Calculated properties

crystal	symmetry	theory	remark	result
Yb-Pt-Sn compound YbPtSn	No. 189	r2SCAN	-	calculated band gap 0.00 eV
eta-OTi3Zn3	-	r2SCAN	-	⟨q_Bader⟩(Ti) 1.17 e; ⟨q_Bader⟩(Zn) -0.67 e; ⟨q_Bader⟩(O) -1.50 e
inverse perovskite Er3InN	-	r2SCAN	metallic, and in good metals electrons carry most of the heat	Wiedemann–Franz estimate of κe at T = 300 K 31 W/(m K); bulk/shear modulus ratio 1.32; longitudinal elastic wave velocity (vl) 4.50 km/s; transverse elastic wave velocity vt 2.76 km/s; average elastic wave velocity vm 3.05 km/s; θD 328 K; minimum lattice thermal conductivity 0.73 W/(m K)
Ca-Ir-Pd compound Ca8IrPd2	No. 8	r2SCAN	-	resistivity–mean free path product along the worst axis 40.2 ×10⁻¹⁶ Ω m²